Calculated properties

Formula, System, Method, Remark, Result
anatase modification of TiO2, "(100) film at +0.5% biaxial strain, space group Imma, the ideal anatase cell's axes", PBEsol on r2SCAN+rVV10 geometries, not checked against measurements, mean Born effective charge of Ti along a 6.61 e; mean Born effective charge of Ti along b 6.49 e; mean Born effective charge of Ti along c 5.73 e; mean Born effective charge of O along a -3.31 e; mean Born effective charge of O along b -3.24 e; mean Born effective charge of O along c -2.87 e
anatase-phase TiO2 in which 1 Y and 1 V replace Ti atoms in a cell of 8 formula units, "lowest-energy arrangement identified, unstressed, Cm, a ≤ b in the ideal anatase setting", PBEsol on r2SCAN+rVV10 geometries, not checked against measurements; functionals give different space groups, mean Born effective charge of Ti along a 7.06 e; mean Born effective charge of Ti along b 6.28 e; mean Born effective charge of Ti along c 5.07 e; mean Born effective charge of Y along a 4.31 e; mean Born effective charge of Y along b 4.50 e; mean Born effective charge of Y along c 4.54 e
oxygen-deficient Sc-doped rutile TiO2 (2 Ti-site Sc and 1 O vacancy in 8 f.u.), "most stable of the arrangements considered, (110) epilayer, -2% equibiaxial strain, symmetry Imm2, ideal rutile lattice directions, a no longer than b", PBEsol on r2SCAN+rVV10 geometries, not checked against measurements; for one orientation of the dopants, mean Born effective charge of Ti along a 5.23 e; mean Born effective charge of Ti along b 5.23 e; mean Born effective charge of Ti along c 6.00 e; mean Born effective charge of Sc along a 4.13 e; mean Born effective charge of Sc along b 4.13 e; mean Born effective charge of Sc along c 4.99 e
rutile TiO2 with 1 Ba for Ti and 2 Ta for Ti in 16 formula units, "lowest arrangement found, stress-free, space group P1, the ideal rutile cell's axes a ≤ b", PBEsol on r2SCAN+rVV10 geometries, not checked against measurements; the rutile cell is partly reconstructed; the rutile cell can't hold a distortion that may lower it, mean Born effective charge of Ti along a 5.72 e; mean Born effective charge of Ti along b 5.87 e; mean Born effective charge of Ti along c 6.93 e; mean Born effective charge of Ta along a 7.16 e; mean Born effective charge of Ta along b 7.07 e; mean Born effective charge of Ta along c 8.36 e
anatase TiO2 co-doped with 1 Sr substituting for Ti and 2 interstitial H per 8 formula units, "lowest-energy configuration found, zero stress, space group P2, axes of the ideal anatase cell with a ≤ b", PBEsol on r2SCAN+rVV10 geometries, not checked against measurements, mean Born effective charge of Ti along a 6.03 e; mean Born effective charge of Ti along b 6.03 e; mean Born effective charge of Ti along c 5.45 e; mean Born effective charge of Sr along a 2.48 e; mean Born effective charge of Sr along b 2.48 e; mean Born effective charge of Sr along c 2.82 e
Ruddlesden-Popper Sr2TiO4 with 2 Ti replaced by Hf per 4 formula units, "lowest arrangement found, stress-free, space group P21/c, the ideal Ruddlesden-Popper cell's axes a ≤ b", PBEsol on r2SCAN+rVV10 geometries, not checked against measurements, mean Born effective charge of Ti along a 6.28 e; mean Born effective charge of Ti along b 6.28 e; mean Born effective charge of Ti along c 5.36 e; mean Born effective charge of O along a -2.75 e; mean Born effective charge of O along b -2.75 e; mean Born effective charge of O along c -2.64 e
perovskite (SrTiO3)_4 cell with La occupying 2 of the Sr positions and 1 more left vacant, "lowest arrangement found, stress-free, space group Amm2, pseudocubic axes a ≤ b ≤ c", PBEsol on r2SCAN+rVV10 geometries, not checked against measurements, mean Born effective charge of Ti along a 6.93 e; mean Born effective charge of Ti along b 6.78 e; mean Born effective charge of Ti along c 7.03 e; mean Born effective charge of O along a -3.22 e; mean Born effective charge of O along b -3.22 e; mean Born effective charge of O along c -3.21 e
rutile TiO2 with 1 Zr for Ti in 8 formula units, "(110) film clamped to the lattice of MoO2, space group Cm, the ideal rutile cell's axes a ≤ b", PBEsol on r2SCAN+rVV10 geometries, not checked against measurements; for one orientation of the dopants, mean Born effective charge of Ti along a 5.37 e; mean Born effective charge of Ti along b 5.37 e; mean Born effective charge of Ti along c 7.15 e; mean Born effective charge of Zr along a 5.59 e; mean Born effective charge of Zr along b 5.59 e; mean Born effective charge of Zr along c 7.30 e
8-formula-unit anatase TiO2 cell containing 2 Ca_Ti and 2 oxygen vacancies (V_O), "minimum-energy configuration among those examined, no residual stress, sp. gr. P-1, anatase parent-cell axes (a ≤ b)", PBEsol on r2SCAN+rVV10 geometries, not checked against measurements; the anatase cell is probably only metastable; the anatase cell is partly reconstructed, mean Born effective charge of Ti along a 4.75 e; mean Born effective charge of Ti along b 4.49 e; mean Born effective charge of Ti along c 5.03 e; mean Born effective charge of Ca along a 2.84 e; mean Born effective charge of Ca along b 2.20 e; mean Born effective charge of Ca along c 2.66 e
a (111) superlattice of perovskite SrTiO3 and SrHfO3, "1 and 1 cation planes in turn, stress-free, space group P21/c, pseudocubic axes a ≤ b ≤ c", PBEsol on r2SCAN+rVV10 geometries, not checked against measurements, mean Born effective charge of Ti along a 6.44 e; mean Born effective charge of Ti along b 6.43 e; mean Born effective charge of Ti along c 6.43 e; mean Born effective charge of O along a -2.97 e; mean Born effective charge of O along b -2.99 e; mean Born effective charge of O along c -2.99 e
anatase TiO2 supercell of 8 formula units with 2 Sc and 1 Mo substituting for Ti, "lowest-energy arrangement identified, unstressed, Cm, a ≤ b in the ideal anatase setting", PBEsol on r2SCAN+rVV10 geometries, not checked against measurements, mean Born effective charge of Ti along a 6.49 e; mean Born effective charge of Ti along b 6.14 e; mean Born effective charge of Ti along c 5.37 e; mean Born effective charge of Sc along a 4.76 e; mean Born effective charge of Sc along b 4.96 e; mean Born effective charge of Sc along c 4.32 e
anatase TiO2/SiO2 (001) superlattice, "3 and 1 cation planes in turn, stress-free, space group C2, the ideal anatase cell's axes a ≤ b", PBEsol on r2SCAN+rVV10 geometries, not checked against measurements, mean Born effective charge of Ti along a 5.79 e; mean Born effective charge of Ti along b 5.79 e; mean Born effective charge of Ti along c 4.77 e; mean Born effective charge of Si along a 3.92 e; mean Born effective charge of Si along b 3.92 e; mean Born effective charge of Si along c 4.41 e
Zn-doped anatase TiO2 with 1 Zn substituting for Ti and 1 oxygen vacancy per 16 formula units, "lowest-energy configuration found, zero stress, space group Pm, axes of the ideal anatase cell with a ≤ b", PBEsol on r2SCAN+rVV10 geometries, not checked against measurements, mean Born effective charge of Ti along a 6.45 e; mean Born effective charge of Ti along b 6.01 e; mean Born effective charge of Ti along c 5.60 e; mean Born effective charge of Zn along a 2.75 e; mean Born effective charge of Zn along b 1.93 e; mean Born effective charge of Zn along c 2.84 e
anatase modification of TiO2, "(001) film strained 50% of the way to the lattice of CaRuO3, space group I41/amd, the ideal anatase cell's axes a ≤ b", PBEsol on r2SCAN+rVV10 geometries, not checked against measurements, mean Born effective charge of Ti along a 6.55 e; mean Born effective charge of Ti along b 6.55 e; mean Born effective charge of Ti along c 5.77 e; mean Born effective charge of O along a -3.27 e; mean Born effective charge of O along b -3.27 e; mean Born effective charge of O along c -2.89 e
(001)-oriented TiO2/HfO2 superlattice in the rutile structure, "alternating 3 and 3 cation layers, stress-free, space group Pm, axes of the ideal rutile cell with a ≤ b", PBEsol on r2SCAN+rVV10 geometries, not checked against measurements; functionals give different space groups, mean Born effective charge of Ti along a 6.04 e; mean Born effective charge of Ti along b 5.88 e; mean Born effective charge of Ti along c 6.18 e; mean Born effective charge of Hf along a 5.39 e; mean Born effective charge of Hf along b 5.41 e; mean Born effective charge of Hf along c 7.34 e
Ba-alloyed SrTiO3 perovskite with 3 Ba on the Sr sublattice per 4 formula units, "lowest arrangement found, (110) film at -2% biaxial strain, space group Pmm2, pseudocubic axes a ≤ b", PBEsol on r2SCAN+rVV10 geometries, not checked against measurements; for one orientation of the dopants, mean Born effective charge of Ti along a 6.41 e; mean Born effective charge of Ti along b 6.41 e; mean Born effective charge of Ti along c 7.12 e; mean Born effective charge of O along a -3.06 e; mean Born effective charge of O along b -3.06 e; mean Born effective charge of O along c -3.28 e
rutile TiO2 with 1 Ti replaced by Sn in a supercell of 16 formula units, "stress-free, space group Fmmm, the ideal rutile cell's axes a ≤ b", PBEsol on r2SCAN+rVV10 geometries, not checked against measurements, mean Born effective charge of Ti along a 6.18 e; mean Born effective charge of Ti along b 6.18 e; mean Born effective charge of Ti along c 7.53 e; mean Born effective charge of Sn along a 4.93 e; mean Born effective charge of Sn along b 4.93 e; mean Born effective charge of Sn along c 5.12 e
anatase TiO2 with 2 In for Ti and 1 O vacancy in 12 formula units, "lowest arrangement found, stress-free, space group P1, the ideal anatase cell's axes a ≤ b", PBEsol on r2SCAN+rVV10 geometries, not checked against measurements, mean Born effective charge of Ti along a 6.08 e; mean Born effective charge of Ti along b 5.32 e; mean Born effective charge of Ti along c 5.32 e; mean Born effective charge of In along a 3.75 e; mean Born effective charge of In along b 3.78 e; mean Born effective charge of In along c 3.97 e
anatase-type TiO2 doped with 1 Ti-site Al and 1 O-site Cl per 16 formula units, "lowest-energy configuration found, zero stress, space group P1, axes of the ideal anatase cell with a ≤ b", PBEsol on r2SCAN+rVV10 geometries, not checked against measurements, mean Born effective charge of Ti along a 6.44 e; mean Born effective charge of Ti along b 6.16 e; mean Born effective charge of Ti along c 5.59 e; mean Born effective charge of Al along a 3.65 e; mean Born effective charge of Al along b 3.71 e; mean Born effective charge of Al along c 3.46 e
8-formula-unit anatase TiO2 supercell with 2 Si substituted for Ti, "one SQS supercell relaxed to zero stress, C2/m symmetry, parent anatase axes, a ≤ b", PBEsol on r2SCAN+rVV10 geometries, not checked against measurements, mean Born effective charge of Ti along a 5.87 e; mean Born effective charge of Ti along b 6.05 e; mean Born effective charge of Ti along c 5.42 e; mean Born effective charge of Si along a 4.87 e; mean Born effective charge of Si along b 4.85 e; mean Born effective charge of Si along c 4.42 e
rutile TiO2 with 2 La for Ti and 1 O vacancy in 8 formula units, "lowest arrangement found, (101) film clamped to the lattice of SnO2, space group P1, the ideal rutile cell's axes", PBEsol on r2SCAN+rVV10 geometries, not checked against measurements; the rutile cell is probably only metastable; the rutile cell is partly reconstructed; for one orientation of the dopants, mean Born effective charge of Ti along a 4.81 e; mean Born effective charge of Ti along b 4.66 e; mean Born effective charge of Ti along c 5.41 e; mean Born effective charge of La along a 4.42 e; mean Born effective charge of La along b 4.27 e; mean Born effective charge of La along c 4.74 e
anatase-phase TiO2 in which 1 In and 1 V replace Ti atoms in a cell of 8 formula units, "lowest arrangement found, stress-free, space group Cmm2, the ideal anatase cell's axes a ≤ b", PBEsol on r2SCAN+rVV10 geometries, not checked against measurements, mean Born effective charge of Ti along a 7.00 e; mean Born effective charge of Ti along b 6.22 e; mean Born effective charge of Ti along c 5.26 e; mean Born effective charge of In along a 4.14 e; mean Born effective charge of In along b 4.11 e; mean Born effective charge of In along c 3.75 e
8-formula-unit anatase TiO2 supercell with 5 Ge substituted for Ti, "single quasirandom supercell with P2 symmetry at zero stress, a ≤ b along the ideal anatase axes", PBEsol on r2SCAN+rVV10 geometries, not checked against measurements, mean Born effective charge of Ti along a 5.22 e; mean Born effective charge of Ti along b 5.22 e; mean Born effective charge of Ti along c 5.04 e; mean Born effective charge of Ge along a 4.65 e; mean Born effective charge of Ge along b 4.65 e; mean Born effective charge of Ge along c 4.28 e
perovskite SrTiO3 with 1 Ba for Sr in 4 formula units, "(001) film at -3% biaxial strain, space group Cmm2, pseudocubic axes a ≤ b", PBEsol on r2SCAN+rVV10 geometries, not checked against measurements; for one orientation of the dopants, mean Born effective charge of Ti along a 7.17 e; mean Born effective charge of Ti along b 7.04 e; mean Born effective charge of Ti along c 5.29 e; mean Born effective charge of O along a -3.25 e; mean Born effective charge of O along b -3.21 e; mean Born effective charge of O along c -2.67 e